Calculated properties

| Formula | Symmetry | Case | Functional | Wavenumber of the lowest-lying optical phonon at the Brillouin zone centre (negative if imaginary) [cm⁻¹] |
|---|---|---|---|---|
| Ni3Os | I4/mmm | - | GGA-PBE | 168.1 |
| silicon dioxide (SiO₂) | P6₃22 | under 8 GPa | PBEsol+D3(BJ) | -118.7 |
| Al₃GaN₄ | P4̄m2 | (110) biaxial strain, ε = -2.4% | GGA-PBEsol | 183.5 |
| CSi9 | I-4 | - | PET-OMat-S (machine-learned potential) | 181.2 |
| WPCl | - | sheet, +1% biaxial strain in its plane | GGA-PBEsol | 218.5 |
| AlGaAs₂ | P3m1 | - | GGA-PBE | 63.32 |
| indium oxide bromide (InOBr) | Pmmn | ε_[010] = +1.5%, uniaxial | vdW-DF-cx | 47.96 |
| Ge₂Si | I4̄m2 | (110) biaxial strain, ε = -1% | r²SCAN | 86.50 |
| Cd₃Mg₂SeTe₄ | R3m | - | PET-OMAD-S+D3(BJ) (machine-learned potential) | 18.03 |
| Fe₂BaPSb | I4mm | - | MACE-MPA-0 (machine-learned potential) | 98.56 |
| AlMoN2 | P-3m1 | - | r²SCAN | 236.1 |
| In₂YN₃ | P3̄m1 | - | LDA | 101.8 |